r²SCAN+rVV10 gives HCOOH on clean Ti(0001) (undissociated, 0.84 molecules/nm²) (remark: this method missed its lab check; the slab's magnetism is unchecked; the slab's magnetism is probably much exaggerated; at best metastable, as a reacted form is lower in r2SCAN+rVV10) an E_slab+ads − E_slab − E_ads,free of -2.93 eV.
rev-vdW-DF2 predicts that Mo((CH3)3CN)2(N(CH3)2)2 adsorbed on Si-terminated tetragonal MoSi2(112) precovered with 4.8 Cl per nm² (1.65 nm² of surface per periodic cell) (remark: this method missed its lab check on clean surfaces; the surface itself rearranges; the layer rearranges into a higher form than its reference, and a lower one may exist) has a chemisorption or physisorption energy (negative if bound) of -1.63 eV.
RPBE//rev-vdW-DF2 predicts that SiH3Cl on the Si-terminated (10-12) surface of TaSi2 precovered with 9.2 Cl/nm² (1.53 nm² of surface per periodic cell) (remark: the same calculation in rev-vdW-DF2 missed its lab check on clean surfaces; the surface itself rearranges; the layer rearranges into a lower form than its reference; may include a further rebuilding of the surface; the layer is metastable) has a chemisorption or physisorption energy (negative if bound) of 0.13 eV.
RPBE//rev-vdW-DF2 predicts that adsorbed N2H4 on Mo(110) with preadsorbed Cl at 5.3 atoms/nm² (1.12 nm² of surface per periodic cell) (remark: the same calculation in rev-vdW-DF2 missed its lab check on clean surfaces) has a chemisorption or physisorption energy (negative if bound) of -0.49 eV and an adsorption energy difference from the bare surface (positive if weaker) of 0.42 eV.
optB88-vdW//rev-vdW-DF2 predicts that H2 on the Al-terminated (100) surface of RuAl precovered with 20.5 H/nm² (1.07 nm² of surface per periodic cell) (remark: the same calculation in rev-vdW-DF2 missed its lab check on clean surfaces) has a chemisorption or physisorption energy (negative if bound) of -0.36 eV and an adsorption energy difference from the bare surface (positive if weaker) of -0.30 eV.
RPBE-D3//r²SCAN+rVV10 gives Zr(NMe2)4 adsorbed on bare In0.5Ga0.5As(110) (undissociated, 0.51 molecules/nm²) (remark: the same calculation in r2SCAN+rVV10 missed its lab check; the alloy is an ordered stand-in) an E_slab+ads − E_slab − E_ads,free of -1.53 eV.
optB88-vdW//rev-vdW-DF2 gives adsorbed SiH3N(CH3)2 on Me-amd-precovered (1.9 nm⁻²) Ni/Si-terminated NiSi(111) (1.54 nm² cell, Me-amd: N,N'-dimethylacetamidinate) (remark: the same calculation in rev-vdW-DF2 missed its lab check on clean surfaces; the layer rearranges into a higher form than its reference, and a lower one may exist; an adsorbed state may be short-lived; the search may have missed a lower arrangement of the layer) a chemisorption or physisorption energy (negative if bound) of -0.94 eV.
ωB97M-V//r²SCAN+rVV10 gives W(NtBu)2(NMe2)2 adsorbed on Ge(100)-(2×1), with one H on each dimer atom (undissociated, 0.39 molecules/nm²) (remark: not checked against measurements) an E_slab+ads − E_slab − E_ads,free of -0.88 eV.